First-principles data

Compound & Symmetry & Theory & Cell volume per atom [A^3/atom] \\
\hline
K$_2$Na$_3$AuO$_4$ & C2/m, monoclinic & r2SCAN+rVV10 & 16 \\
Sr$_2$SiO$_4$ & I4/mmm, tetragonal & DFT-PBE & 12 \\